## bare Pt(111) surface, surface Pt atom (bonded to 9 Pt, and to Cl of the adsorbate; level with the adsorbate-free surface's top heavy atom; one of 6 alike) beside the adsorbed product of the step SiH2Cl* → SiH2* + Cl* (earlier: SiH2Cl2 dissociates at its bond to Cl), 0.94 nm⁻² coverage
r²SCAN on r²SCAN+rVV10 geometries results
remark: the program warned about the relaxation's electronic state; the product may have lower forms
Bader charge on Pt in the ground state: 0.06 e
atoms-in-molecules (AIM) charge on Pt with the core vacancy present and its charge counted: 0.10 e
spread of initial-state Pt 4f7/2 binding-energy shifts over like sites (maximum minus minimum): 0.11 eV

## Mo3Si (space group Pm-3n), Pt on Si's site
DFT (r2SCAN) results
net Bader charge of platinum: -1.43 e
μ(Pt): 0 μB
trace of the relaxation volume tensor: 4.2 Å3
minimum Pt-Mo distance: 2.76 Å

## NiSi2 (space group Fm-3m), platinum hopping between interstitial positions
DFT (r2SCAN) results
Bader charge of Pt in the lowest-energy configuration: -2.17 e
local magnetic moment on Pt in the most stable configuration: 0 μB
defect relaxation volume in the ground state: 15.9 Å3
d_min(Pt-Si) in the lowest-energy configuration: 2.44 Å
d_min(Pt-Ni) in the lowest-energy configuration: 2.82 Å

## WC (space group P-6m2), Pt migration by the vacancy mechanism, on W's site, paired with a vacancy of W
DFT (r2SCAN) results
Bader charge on Pt at the saddle point: 0.11 e
Pt magnetic moment at the saddle point: 0 μB
relaxation volume at the saddle point: 1.2 Å3
shortest Pt-C interatomic distance at the saddle point: 2.23 Å
shortest Pt-W interatomic distance at the saddle point: 2.82 Å